Calculated properties

r²SCAN predicts that GaP (F-43m) with Ge on 6.25% of the Ga sites (1.5×10²¹ cm⁻³) (periodic array of neutral dopants, at the undoped r2SCAN lattice, no spin-orbit coupling) (remark: not checked against measurements) has an energy of the L-point electron valley measured from the conduction-band edge, without doping of 0.186 eV, a doping-induced change in the conduction valley offset EL − Ec of -0.005 eV, an undoped-host Γ-valley offset EΓ − Ec of 0.485 eV and a doping-induced shift of the Γ valley relative to the conduction band edge of 0.070 eV.